When a V atom (in C3H7O2V; bonded to 2 O, and to 2 O of the surface) of the adsorbed product of the step O-VO(OiPr)2* + H → O-VO(OiPr)* + iPrOH (earlier: VO(OiPr)3 binds at O-H and loses OiPr as iPrOH) on α-cristobalite SiO<sub>2</sub>(101) surface with 4.9 single silanol groups per nm² (coverage 0.61 × 10¹⁴ cm⁻²) is calculated with PBEsol ΔSCF on r²SCAN+rVV10 geometries (remark: not checked against measurements; the product may have lower forms; about the mean of a spin-split line; less sure for a transition metal in a compound), the core-level V 2p3/2 binding-energy shift (relative to V bonded to 4 O in gaseous VO(OiPr)3) is -0.84 eV.